amorphous oxide with a metal composition of In:Ga:Zn = 3:2:1, O atom (bonded to 2 In and 1 Ga; 2.48 Å from the defect) at interstitial H (charge -1; as a hydroxyl; nearest metals Ga at 2.4 Å, Ga at 2.5 Å, Zn at 2.5 Å, In at 2.7 Å and In at 2.7 Å) | DFT (r2SCAN) (remark: such values missed their lab check; a learned potential made the glass; it may ionize in a larger cell; metals trap two of the electrons, and in HSE06 such forms are almost never as stable as charge +1) | ¹⁷O NMR quadrupolar coupling parameter C_Q 4.47 MHz | ηQ 0.60